Calculated properties

According to r2SCAN+rVV10, TlCuScCl₆ (C2) has a cell volume per atom of 27.0 Å3/atom.
According to r2SCAN meta-GGA, InGaSn₅ (P4/mmm) has a cell volume per atom of 26.8 Å3/atom.
According to r2SCAN meta-GGA, BaMg₁₀Au₂ (Fmmm) has a cell volume per atom of 23.3 Å3/atom.
According to r2SCAN meta-GGA, La₄In₂O (I4/mmm) has a cell volume per atom of 30.3 Å3/atom.